| crystal | symmetry | system | theory | remark | result |
|---|---|---|---|---|---|
| zinc blende AlAs | - | boron replacing arsenic (B_As), -2 charge state, excluding phonon scattering by free carriers | PBEsol (partly with r2SCAN force constants) + T-matrix and Boltzmann transport | the same calculation in r2SCAN missed its lab check on dopants that give free carriers; the defect's scattering is probably a little low | critical defect density nc for a 10% loss of lattice thermal conductivity (LTC) at 300 K 1e+19 per cm³; critical defect density nc for a 50% loss of lattice thermal conductivity (LTC) at 300 K 1.6e+20 per cm³ |
| amorphous multicomponent oxide with In, Ga and Zn cations in a mole ratio of 5:1:6 | - | O atom (neighbours Ga at 1.98 Å (which has 4 O), Zn at 2.05 Å (4 O), In at 2.16 Å (5 O), In at 2.18 Å (5 O); 2.38 Å from the defect) at an O vacancy holding one H (charge +1; as H on metal; the missing O was bonded to 1 In, 1 Ga and 2 Zn; nearest metals Ga at 1.8 Å, Zn at 2.0 Å, In at 2.1 Å, Zn at 2.7 Å and Zn at 3.0 Å) | r²SCAN | not checked against measurements; a learned potential made the glass; without the cell's charged background, about 0.2 eV higher per unit of positive charge; with the core hole its sign may differ | O 1s XPS binding energy shift (initial-state approximation) referenced to the mean of all O sites in the defect-free film 0.79 eV; initial-state chemical shift of the O 1s XPS binding energy from the same atom's defect-free value 0.71 eV |
| unsupported 6-cation-layer (001) slab cleaved from ferroelectric o-HfO2 (Pca21) | - | polar axis ∥ c, per 1×2 cell of 52 Å²: 2 OH⁻ on the positive face, 2 H⁺ on the negative face, 1 Be-for-Hf substitutions, 1 O vacancy, with Be in the surface cation layer at the positive end of the polarization | one-shot HSE06 on r2SCAN+rVV10 orbitals and geometries | not checked against measurements; includes a lasting rearrangement of the host | solution energy (taking up wurtzite BeO and giving off monoclinic HfO2) 0.828 eV per Be |
| otherwise H-terminated 4H-SiC(11-20) | - | reaction BH2* → BH* + H* (decomposition of an adsorbed fragment; the group's H moves to a surface C atom that is bonded to its site) at two bonded surface atoms (Si-BH2 and bare C), periodic surface cell, 1.07 nm² | ωB97M-V//r2SCAN+rVV10 | r2SCAN+rVV10 missed its lab check on barriers; other bonds change too; the surface rearranged as it relaxed | activation energy relative to the initial point of the path 2.07 eV; activation energy for the back reaction 1.17 eV |
| amorphous InGaZnO4 (a-InGaZnO4) | - | Zn atom (bonded to 4 O; 3.10 Å from the defect) at interstitial H (charge -1; as a hydroxyl; nearest metals Zn at 2.2 Å, Zn at 2.4 Å, In at 2.8 Å, Ga at 2.9 Å and Zn at 3.1 Å) | HSE06 on r2SCAN geometries | such values missed their lab check; a learned potential made the glass; metals trap two of the electrons, and in HSE06 such forms are almost never as stable as charge +1; includes a lasting rearrangement of the glass | ⁶⁷Zn quadrupole coupling constant (C_Q) 21.1 MHz |
| bare Mo(110) surface | - | reaction MoO2Br2 → MoO2Br* + Br* at a full inhibitor layer of bis(dimethylamino)dimethylsilane (bound by SiMe2(NMe2)2 → SiC6H17N2* + ½ H2; 2.0 per nm²), 1.54 nm² surface unit cell, gas-phase pressure of 10 Pa | transition-state theory on r2SCAN+rVV10 | not checked against measurements; from a constrained structure, not a true saddle; the adsorbed precursor is ionized, so this holds only at about one per cell; the inhibitors move aside, over an unknown barrier; the rate leaves out the wait in a deeper state, so may be far too fast; the top may be a constrained point on the way into the layer; with estimated vibrations | log10 of the net rate per site in s⁻¹ at 250 °C, for this reaction in the absence of competing ones 4.1; log10 of the net rate per site in s⁻¹ at 400 °C, for this reaction in the absence of competing ones 4.1; log10 of the net rate per site in s⁻¹ at 550 °C, for this reaction in the absence of competing ones 4.0 |
| amorphous Si3N4 with 4.3 NH2 and 4.3 NH per nm² | - | reaction N-H* + Ru(tmm)(CO)3 → N-Ru(CO)3(tmm·H)* (Ru(tmm)(CO)3 = tricarbonyl(trimethylenemethane)ruthenium) at a full inhibitor layer of trichloro(propyl)silane (bound by Si(nPr)Cl3 + H* → SiC3H7Cl2* + HCl; 2.6 per nm²), 1.16 nm² cell, gas at 10 Pa | transition-state theory on rev-vdW-DF2//r2SCAN+rVV10 | not checked against measurements; a higher saddle may lie on the way; from a constrained structure, not a true saddle; its edge-sharing tetrahedra may be unusually reactive; one patch of a glass that a learned potential made; the slab has a lower form; with estimated vibrations | log10[k(250 °C)/s⁻¹] for the adsorbed precursor state reacting -14.8 |
| a-InGaO (In:Ga = 1:1) | - | O atom (bonded to 3 In and 1 Ga; 3.53 Å from the defect) at an O vacancy holding one H (charge +1; as H on metal; the missing O was bonded to 1 In and 2 Ga; nearest metals Ga at 1.7 Å, In at 2.2 Å, Ga at 2.8 Å, In at 3.4 Å and Ga at 3.6 Å) | HSE06 on r2SCAN geometries | such values missed their lab check; a learned potential made the glass; includes a lasting rearrangement of the glass | C_Q(¹⁷O) -2.47 MHz |
| (0001) LaF3 | - | reaction La* + 3 F* + 3 Zn(C2H5)2(g) → La vacancy + La(C2H5)3(g) + 3 ZnF(C2H5)(g) at a top La atom (originally bonded to 9 F), 1.33 nm^2 surface supercell | rev-vdW-DF2//r2SCAN+rVV10 | r2SCAN+rVV10 missed its lab check on which materials etch | ΔE_rxn per atom removed (overall reaction) 9.78 eV |
| gaseous Mo(NH3)⁺ | - | sextet, cation of: amminemolybdenum | ωB97X-D3(BJ) | - | Hirshfeld charge of the molybdenum atom 0.65 e; net Hirshfeld charge on coordinated NH₃ 0.35 e; Mo Hirshfeld spin population 4.89; integrated Hirshfeld spin density on the NH₃ ligand 0.10 |
| gas-phase oxidative addition Ir(C2H4)Cp + SiH2Cl2 → Ir(SiH2Cl)(C2H4)CpCl | - | - | PBE0-D3(BJ)//ωB97X-D3(BJ) | the same calculation in ωB97M-V missed its lab check on transition metals' reaction enthalpies | enthalpy of reaction at 298 K -180.2 kJ/mol |
| a-InZnO (In:Zn = 1:1) | - | O atom (bonded to 3 In and 1 Zn at 2.02 to 2.19 Å), pristine structure from quench run 3 | r2SCAN with semicore states | such values missed their lab check; a learned potential made the glass | C_Q(¹⁷O) -3.01 MHz |
| ruthenium impurity at the CSL Σ3 (111)[1-10] symmetric tilt boundary in face-centred cubic copper | - | area per solute atom of 0.66 nm² | GGA-PBEsol | only its sign in r2SCAN was checked against measurements | solute-induced change in the work of separation per solute atom in the Rice-Wang model, lowest-energy site on either fracture surface (negative = embrittling) 0.09 eV |
| CoSi2 | Fm-3m | cleavage on the (311) plane, fluorite-type structure, cut between atomic planes 0.40 Å apart, with Co outermost on one side and Si on the other | r2SCAN+rVV10 on r2SCAN geometries | not checked against measurements; may be of another magnetic state; r2SCAN probably overstates the clean faces' magnetism | work of cleavage into two relaxed (1×1) surfaces 4.83 J/m^2; ideal work of separation W_sep to create two unrelaxed surfaces 5.36 J/m^2; σ_max of the rigid traction–separation curve (estimated at the r²SCAN peak position) 32.3 GPa |
| COOH* dissociation to CO2* + H* on the RhAl(110) surface exposing both Al and Rh | - | - | optB88-vdW//rev-vdW-DF2 | not checked against measurements | reaction energy E_rxn, non-interacting separate adsorbates -0.09 eV |
| lutetium rhodium boride (LuRh3B2) | P6/mmm, no. 191 | (10-11) single crystal, in-plane transport perpendicular to [-12-10], fully diffuse surface scattering (p = 0) | r2SCAN + a Boltzmann size-effect model | not checked against measurements; its bulk resistivity comes from a calculation that missed its lab check | ρ(295 K) of a square wire, w = h = 5 nm 128 uOhm cm; ρ(295 K) of a square wire, w = h = 10 nm 95.9 uOhm cm; ρ(295 K) of a square wire, w = h = 20 nm 80.3 uOhm cm |
| Pca2₁ HfO2 with 6.25% Al on cation sites, compensated by vacancies on 1.56% of O sites | - | εxx = εyy = +2% referred to the polar phase's (001) plane, this phase's own lowest-energy orientation, one SQS realization, Hf30Al2O63 | GGA-PBEsol | not checked against measurements | energy referenced to the polar Pca21 film -12.5 meV per formula unit |
| periclase (MgO) | - | hydrogen replacing oxygen (H_O), μi = μi(pure element) for every species | HSE | not checked against measurements | defect formation enthalpy with the Fermi energy at midgap 4.82 eV; favored charge state for the Fermi level at the gap center 1 e; charge-state +1 formation energy (EF at the VB maximum) 1.55 eV |
| gas-phase DI process e⁻ + CH2=CHCN → 2e⁻ + CH2CCN⁺ + H | - | parent molecule: acrylonitrile | CCSD(T)//ωB97X-D3(BJ) | - | thermochemical onset at 0 K 13.83 eV |
| c-Si | - | arsenic-carbon pair (As_Si–C_Si), overall spin moment 1 μB when the defect charge is 0, 0 μB when it is -1 | DD-r2SCAN | the pair isn't bound at some charges; such values missed their lab check | PL band width W(0 K) for hole capture by the -1 state 0.15 eV |
| O interstitial in amorphous Ga-Zn-O (Ga:Zn = 1:5) | - | site that forms a peroxide in charge state 0, with O–Zn bond lengths of 1.94 and 2.00 Å for one O and 1.96 and 1.97 Å for the other, EF at the CBM, referenced to ½O2 | HISS | a learned potential made the glass; not checked against measurements, and a related check on crystals missed; one site in one model | ΔEf (charge 0) 0.61 eV; ΔEf (charge -2) -2.49 eV |
| the gas-phase dissociative electron attachment e⁻ + SiH2(NMe2) → SiH2⁻ + NMe2 | - | - | CCSD(T)//ωB97X-D3(BJ) | not checked against measurements | thermochemical onset at 0 K 1.91 eV |
| monoclinic HfO2 | P2_1/c, no. 14 | scandium replacing hafnium (Sc_Hf), overall spin moment 2 μB when the defect charge is +1, 1 μB when it is 0 | DD-r2SCAN | the same atoms are lower as another defect | ΔQ (+1/0) 3.12 amu^½ Å; largest single-atom relaxation between charge states +1 and 0 0.19 Å |
| bare Ag(111) | - | ordered monolayer of the carboxylic acid C13H26O2 (R-COOH → RCOO* + ½ H2, R = dodecyl), 4.63 molecules per nm², 1 per cell | optB88-vdW on rev-vdW-DF2 geometries | not checked against measurements | reaction energy per molecule relative to the uncoated surface and gas-phase molecules (negative = favorable) -1.67 eV |